First-principles data

As2CdP2Sr4Zn (No. 6) by r2SCAN+D3(BJ) (remark: doubtful) -> electron band mass 0.16 m₀
BeZnS2 (Pmn21) by r2SCAN+SOC -> electron band mass 0.40 m₀
Bi4Se7Sn (No. 164) by r2SCAN+rVV10 -> electron band mass 0.17 m₀
Mg5S3Te2 (No. 44) by PBEsol+D3(BJ) -> electron band mass 0.21 m₀
Br4Cl2HfRb2 (No. 12) by GGA-PBEsol (remark: doubtful) -> electron band mass 1.35 m₀
Al4AsInPSb3 (No. 8) by GGA-PBEsol (remark: doubtful) -> electron band mass 0.32 m₀
GaAl2As2Bi (Cm) by r²SCAN -> electron band mass 0.06 m₀
GeMg3Te4 (No. 121) by r²SCAN -> electron band mass 0.51 m₀
MgO12Si4Zn3 (No. 5) by GGA-PBEsol -> electron band mass 0.47 m₀
SnWMoS6 (Cm) by r2SCAN+D3(BJ) (remark: doubtful) -> electron band mass 1.04 m₀
AgGaGeSe4 (No. 82) by r²SCAN -> electron band mass 0.18 m₀
Al2SSe2 (No. 8) by r2SCAN+D4 (remark: doubtful) -> electron band mass 0.38 m₀
Sc2Se3 (No. 167) by r²SCAN -> electron band mass 1.08 m₀
I3SbZn3 (No. 6) by LDA -> electron band mass 0.14 m₀
CaFO (No. 12) by N12 -> electron band mass 1.62 m₀
Ba3Bi2In2S10Sr (No. 8) by GGA-PBEsol -> electron band mass 0.28 m₀
Al6P5Sb (No. 156) by MS-B86bl -> electron band mass 0.36 m₀
Mg4O5Zn (No. 71) by r²SCAN -> electron band mass 0.36 m₀
BeCl4Li2 (No. 121) by r2SCAN+SOC -> electron band mass 0.49 m₀
Mg2PbSe4Sn (No. 25) by r²SCAN -> electron band mass 0.21 m₀
In4P3Sb (No. 121) by N12 -> electron band mass 0.04 m₀
Al3Ga2N5 (No. 160) by HLE17 -> electron band mass 0.26 m₀
BeCd2ZnTe4 (I-4) by MS-B86bl -> electron band mass 0.11 m₀
AsGa4PSb2 (No. 38) by HSE03 -> electron band mass 0.06 m₀
Bi2Cu2O2SSe (No. 99) by r2SCAN+D3(BJ) -> electron band mass 0.27 m₀
InN4Sc2Y (No. 99) by WC -> electron band mass 0.24 m₀
AsAtCd2 (No. 122) by r2SCAN-L -> electron band mass 0.06 m₀
AsMgSe3 (No. 148) by rVV10 -> electron band mass 0.59 m₀
BaCdOSe (No. 186) by rMS-RPBEl -> electron band mass 0.21 m₀
CsF4LiRb2 (No. 44) by r²SCAN -> electron band mass 0.51 m₀
AgAuCuVTe4 (P222) by LDA (remark: doubtful) -> electron band mass 1.28 m₀
CsO3Ta (No. 148) by TASK -> electron band mass 7.53 m₀